Simulation summary

the reaction BH3* → BH2* + H* on Ru(0001) precovered with 3.1 Me-amd per nm² (1.59 nm² cell, Me-amd: N,N'-dimethylacetamidinate) was studied in rev-vdW-DF2 (remark: this method missed its lab check on clean surfaces' barriers; any barrier to entering the layer is left out), where its transition-state level on the energy profile, with the gas-phase reactant as zero equals -2.46 eV.